{"compound": "C-type Sc₂O₃", "system": "diffusion of oxygen-site carbon via oxygen vacancies, path: the lowest for long-range travel, charge 0", "method": "DFT-r2SCAN", "remark": "a rival form or path lies close; not checked against measurements", "migration energy E_m at ΔV/V_0 = -1.5% (hydrostatic) [eV]": 2.637, "migration energy E_m at ΔV/V_0 = +1.5% (hydrostatic) [eV]": 2.236, "minimum hopping barrier among orientations at ε_biaxial = -2% in the (001) plane [eV]": 2.866, "minimum hopping barrier among orientations at ε_biaxial = +2% in the (001) plane [eV]": 2.082, "migration energy at -1% strain under uniaxial stress along [110], most favorable orientation [eV]": 2.573, "migration energy at +1% strain under uniaxial stress along [110], most favorable orientation [eV]": 2.324}
{"compound": "diamond cubic Si", "space_group": "Fd-3m", "system": "As migration by the interstitial mechanism, path: the lowest for long-range travel, charge -1", "method": "DFT-r2SCAN", "remark": "a rival form or path lies close; this method missed its lab check", "migration energy E_m at ΔV/V_0 = -1.5% (hydrostatic) [eV]": 0.598, "migration energy E_m at ΔV/V_0 = +1.5% (hydrostatic) [eV]": 0.574, "minimum hopping barrier among orientations at ε_biaxial = +2% in the (001) plane [eV]": 0.350, "migration energy at -1% strain under uniaxial stress along [110], most favorable orientation [eV]": 0.554, "migration energy at +1% strain under uniaxial stress along [110], most favorable orientation [eV]": 0.593}